Calculated properties

Calculations on the indium niobium sulfide InNb4S8 (#216) with DFT (r2SCAN) yield a formation energy per atom of -1.18 eV atom⁻¹.
With r²SCAN+rVV10, we obtain for the rubidium holmium hafnium sulfide Rb2Ho2HfS6 (#12) a formation energy per atom of -2.10 eV atom⁻¹.
Calculations on the rubidium niobium nickel sulfide Rb2NbNiS4 (#70) with r²SCAN+rVV10 yield a formation energy per atom of -1.22 eV atom⁻¹.
With DFT (r2SCAN), we obtain for C2 F5 O4 Rb1 Sb2 (#19) a formation energy per atom of -1.99 eV atom⁻¹.
With r²SCAN+rVV10, we obtain for As1 P1 S4 (#2) a formation energy per atom of -0.24 eV atom⁻¹.
Calculations on ZrPdPtZn intermetallic (#119) with DFT (r2SCAN) yield a formation energy per atom of -0.83 eV atom⁻¹.
Calculations on the calcium bismuth oxide Ca4Bi6O13 (#38) with DFT (r2SCAN) yield a formation energy per atom of -1.99 eV atom⁻¹.
Calculations on Ta4Nb3 intermetallic (#166) with DFT (r2SCAN) yield a formation energy per atom of 0.00 eV atom⁻¹.
With DFT (r2SCAN), we obtain for CaZrPd6 intermetallic (#123) a formation energy per atom of -0.71 eV atom⁻¹.
With r²SCAN+rVV10, we obtain for CsPuSiS4 (P-1) a formation energy per atom of -1.58 eV atom⁻¹.
Calculations on the calcium lanthanum telluride CaLaTe2 (#166) with r²SCAN+rVV10 yield a formation energy per atom of -1.84 eV atom⁻¹.
With DFT (r2SCAN), we obtain for YbFe4Al8 intermetallic (#139) a formation energy per atom of -0.35 eV atom⁻¹.
Calculations on Sr3Au3Al2 intermetallic (#63) with DFT (r2SCAN) yield a formation energy per atom of -0.69 eV atom⁻¹.
With DFT (r2SCAN), we obtain for the palladium bismuth phosphide Pd7BiP2 (#139) a formation energy per atom of -0.42 eV atom⁻¹.
Calculations on Ti4NbGa3 intermetallic (#140) with DFT (r2SCAN) yield a formation energy per atom of -0.49 eV atom⁻¹.
Calculations on RbLiTeO3·2H2O (#1) with DFT (r2SCAN) yield a formation energy per atom of -1.37 eV atom⁻¹.
With DFT (r2SCAN), we obtain for Sc2Mg3Hf2 intermetallic (#65) a formation energy per atom of 0.04 eV atom⁻¹.
Calculations on the rubidium gold neptunium telluride Rb2Au2NpTe4 (#12) with r²SCAN+rVV10 yield a formation energy per atom of -0.86 eV atom⁻¹.
With DFT (r2SCAN), we obtain for SrZnGa2 intermetallic (#62) a formation energy per atom of -0.44 eV atom⁻¹.
With DFT (r2SCAN), we obtain for the barium nickel iridium germanide BaNiIrGe2 (#119) a formation energy per atom of -0.57 eV atom⁻¹.
With r²SCAN+rVV10, we obtain for the sodium neodymium holmium selenide Na3Nd2HoSe6 (#12) a formation energy per atom of -1.97 eV atom⁻¹.
With DFT (r2SCAN), we obtain for Ta5Mo4Ni intermetallic (#123) a formation energy per atom of -0.18 eV atom⁻¹.
With DFT (r2SCAN), we obtain for ScPtCu4 intermetallic (#216) a formation energy per atom of -0.42 eV atom⁻¹.
Calculations on As1 B2 Nb3 (#194) with DFT (r2SCAN) yield a formation energy per atom of -0.74 eV atom⁻¹.